| Compound | Case | Method | Remark | Log10 of the reaction probability per collision from the gas (300 °C, if the layer doesn't block it) |
|---|---|---|---|---|
| the reaction Ru(cymene)(chd)* → Ru(chd)* + cymene* on Ru(0001) precovered with 3.8 NH per nm² | 1.59 nm² cell, chd: 1,3-cyclohexadiene, cymene: p-cymene | harmonic transition-state theory on RPBE//rev-vdW-DF2 | any barrier to entering the layer is left out; DFT didn't follow the whole path; the saddle is mainly another motion than the bond's breaking; may be too fast, as any rise to the separated fragments isn't counted | -30.6 |
| the reaction NH3* → NH2* + H* on Mo(321) precovered with 6.3 I per nm² | 1.11 nm² cell | harmonic transition-state theory on optB88-vdW//rev-vdW-DF2 | the same calculation in rev-vdW-DF2 missed its lab check on clean surfaces' barriers; the barrier may be too high, as the path starts above the reactants' lowest state; the layer rearranges into a higher form than its reference, and a lower one may exist; any barrier to entering the layer is left out | -4.2 |